DFT results

trigonal CoCu2La3O9 (space group P-3m1, no. 164) by r2SCAN+U => cell volume per atom 11.3 Å3/atom
tetragonal F2Mg (space group I4_1/amd, no. 141) by r2SCAN meta-GGA => 2p orbital population per F atom (occupied states) 5.9, occupied F 2p band center relative to the valence band maximum -1.35 eV
Na2CeInTe4 (space group P2/m) by r2SCAN+rVV10 => first-neighbor distance r(In–Te) 3.02 Å, first-neighbor distance r(Ce–Te) 3.15 Å, first-neighbor distance r(Na–Te) 3.17 Å
tetragonal Ga4Pt3TiY2 (space group P-4m2, no. 115) by r2SCAN meta-GGA => 450 nm reflectance 46 %, 550 nm reflectance 57 %, 633 nm reflectance 57 %, 650 nm reflectance 58 %
triclinic BaCuIrO5 (space group P-1, no. 2) by r2SCAN meta-GGA => elastic constant C44 50.5 GPa, elastic constant C55 54.4 GPa, elastic constant C66 51.3 GPa, elastic constant C14 -1.9 GPa, elastic constant C15 17.1 GPa, elastic constant C16 -21.5 GPa
monoclinic Al2GePd8 (space group C2/m, no. 12) by r2SCAN meta-GGA => elastic constant C46 6.1 GPa
SrIr2Si2 (space group Fddd) by r2SCAN meta-GGA => V_zz(Sr) 4.18 ×10²¹ V/m², electric field gradient asymmetry η at the strontium nucleus 0.47, magnitude of C_Q(Sr) 30.8 MHz, highest Sr NQR frequency 5.05 MHz, V_zz(Si) 6.21 ×10²¹ V/m², electric field gradient asymmetry η at the silicon nucleus 0.61
monoclinic CuNa2Sb2 (space group C2/m, no. 12) by r2SCAN+rVV10 => avg. Im ε_inter for λ from 800 to 2500 nm 8.0
tetragonal CrO6ScTa (space group P4_2nm, no. 102) by HSE06 hybrid DFT => calculated band-gap energy 1.72 eV
trigonal AgF6Ta (space group P-31c, no. 163) by r2SCAN meta-GGA => 4d orbital population per Ag atom (occupied states) 10, occupied Ag 4d band center relative to the valence band maximum -0.49 eV, 5d orbital population per Ta atom (occupied states) 2.0, occupied Ta 5d band center relative to the valence band maximum -5.77 eV, 2p orbital population per F atom (occupied states) 5.5, occupied F 2p band center relative to the valence band maximum -4.35 eV
Au3Zn (R2) by r2SCAN meta-GGA (remark: metallic, and in good metals electrons carry most of the heat) => ratio of bulk modulus to shear modulus 4.17, speed of sound (longitudinal) 3.41 km s⁻¹, shear wave velocity 1.45 km s⁻¹, average sound velocity 1.64 km s⁻¹, T_Debye 192 K, minimal lattice thermal conductivity (k_min) 0.54 W m⁻¹ K⁻¹
tetragonal CoPdTi2 (space group P4/mmm, no. 123) by r2SCAN meta-GGA (remark: metallic, and in good metals electrons carry most of the heat) => ratio of bulk modulus to shear modulus 3.11, speed of sound (longitudinal) 5.53 km s⁻¹, shear wave velocity 2.62 km s⁻¹, average sound velocity 2.95 km s⁻¹, T_Debye 360 K, minimal lattice thermal conductivity (k_min) 1.0 W m⁻¹ K⁻¹
monoclinic BiO6Re2 (space group C2/c, no. 15) by r2SCAN meta-GGA => position of the reflectivity dip 510 nm, reflectance at the dip 17 %
tetragonal BBaGaIr2 (space group I4mm, no. 107), 193Ir Mössbauer effect by r2SCAN meta-GGA => Ir IS vs. Ir metal 0.17 mm/s
trigonal PRbSe3 (space group P3_121, no. 152) by HSE06 hybrid DFT => calculated E_g (direct) 1.92 eV, calculated fundamental gap including spin–orbit effects 1.90 eV
orthorhombic B2NiV (space group Pnma, no. 62) by r2SCAN meta-GGA => lightness in the CIE L*a*b* color space 76, a* coordinate in CIELAB color space 0.00, CIE b* 3, CIELAB chroma 3